Sc2FeCoRh2 (C2/m) by DFT-LDA (remark: doubtful: it includes the strain energy of another functional's geometry) -> energy of mixing from ScFeRh and ScCoRh in the Imma structure -3.709 meV/atom